DFT results

4-layer GaS with AbbA BccB CaaC BccB stacking, stacking order: bottom → top, anions: uppercase by DFT-LDA (remark: not checked against measurements) → difference in mean electrostatic potential at the atomic sites (layer 2 minus layer 1, counted from the bottom) -17.7 mV, difference in mean electrostatic potential at the atomic sites (layer 3 minus layer 2, counted from the bottom) -24.0 mV, difference in mean electrostatic potential at the atomic sites (layer 4 minus layer 3, counted from the bottom) 18.3 mV